Calculated properties

[DFT-r2SCAN] amorphous InGaZnO₄ cooled from the melt at 3 K/ps, O atom (bonded to 1 In and 3 Zn; to 1 In and 2 Zn without the defect; 2.68 Å from the defect) at interstitial H (charge -1; as H on metal; nearest metals Ga at 1.6 Å, In at 2.1 Å, Zn at 2.6 Å, Zn at 3.2 Å and Zn at 3.3 Å) (remark: not checked against measurements; a learned potential made the glass; usually not the lowest form at this charge; includes a lasting rearrangement of the glass; without the cell's charged background, about 0.2 eV higher per unit of positive charge; with the core hole its sign may differ): initial-state O 1s binding-energy shift (relative to its element's mean in the defect-free film) = 0.10 eV, initial-state O 1s binding-energy shift (relative to the same atom without the defect) = 0.36 eV